DFT results

## (11-20)-oriented ZnAl4As4Se surface in R3m, 4.0 Å film
MACE-MPA-0+D3(BJ) (machine-learned potential) results
surface energy: 0.8 J/m²

## Ca2Cu3Zn in P63/mmc, (10-10) surface, 13.8 Å film
DFT-PBEsol results
work function: 2.6 eV

## Ba2PbF6 in Immm
DFT-PBEsol results
lowest optical phonon at the zone centre (negative if imaginary): 39.70 cm⁻¹

## TaW4S8Se2 in Cm, ultrathin sheet, 1 layer
r²SCAN+D3(BJ) results
mean distance to the nearest neighbour: 2.424 Å
height between the outermost atoms: 3.349 Å
lattice constant a: 3.235 Å
lattice constant b: 28.03 Å

## Nb3Mo2CrC4N2 in C2/m
DFT-r2SCAN results
remark: not the ground state; doubtful
theoretical band gap: 0.0 eV

## Si4SeS in P-1
BEEF-vdW results
formation energy: -0.2 eV per atom

## ferrous sulfate in Pmn2_1
DFT-HSE06 results
remark: not the ground state
lattice constant a: 6.018 Å
lattice constant b: 4.783 Å
lattice constant c: 4.719 Å

## Te6AsP7 in Pm
v2-sregTM results
density of states within about 0.4 eV of the Fermi level: 0.239 states/eV per atom

## Ni9Ge2As in P4/mmm, Si substituting for Ge, 1 in 8
DFT-PBEsol results
substitution energy: -0.7 eV

## TaNiP in Pnma, neutral Ta vacancy, 24-atom cell, from the pure elements
DFT-r2SCAN results
formation energy: 1.3 eV

## LaPd2Al4Si in P4/nmm, Cu dopant on a Si site (Cu_Si), 1 in 4
DFT-PBEsol results
density of states within about 0.4 eV of the Fermi level: 0.405 states/eV per atom

## Ga3NAs2 in C222_1, In dopant on a Ga site (In_Ga) (next to 2 N), 1 in 12
DFT-r2SCAN results
lattice constant a: 5.343 Å
lattice constant b: 15.64 Å
lattice constant c: 5.328 Å
mean distance from the doped site to its 2 nearest neighbours: 2.218 Å
change in volume per atom: 2.275 %